Computed values

HfZrO4 (HZO) in #7, substitutional Y impurity at the Zr site paired with a substitutional Y impurity at the Zr site, polar orthorhombic phase, Hf and Zr in alternate (001) planes, charge -1, spin 1/2, about C1 symmetry, nucleus: Zr with 7 O at 1.98 to 2.27 Å, 3.09 Å from the atom with the most spin by HSE06 hybrid DFT (remark: this charge is never the stable one; the isotropic part is numerically unsure by about 3 MHz; the isotropic part lacks core polarization) -> isotropic hyperfine parameter a for zirconium-91 2.77 MHz
monoclinic ZrO2 in P21/c, Ta on Zr's site, charge 0, spin 1/2, about C1 symmetry, nucleus: Zr with 7 O at 2.06 to 2.27 Å, 3.47 Å from the atom with the most spin by DD-PBE0 on HSE06 geometries (remark: hardly checked against measurements for such a metal; the isotropic part is numerically unsure by about 3 MHz; the isotropic part lacks core polarization) -> isotropic hyperfine parameter a for zirconium-91 -3.45 MHz